Simulation summary

Q: What does PBEsol on HSE06 geometries give for a complex of scandium replacing silicon and vanadium replacing silicon in 4H-SiC (P63mc) (4H polytype, charge +1, spin 1/2, on the quasi-cubic site of Si and the quasi-cubic site of Si, about C1 symmetry, nucleus: Si with 4 C at 1.86 to 1.88 Å, 1.86 Å from the atom with the most spin) (remark: the isotropic part lacks core polarization)?
A: The ²⁹Si Fermi contact term is 14.8 MHz and the anisotropic part b of the silicon-29 hyperfine interaction (where A∥ = a + 2b) is -1.06 MHz.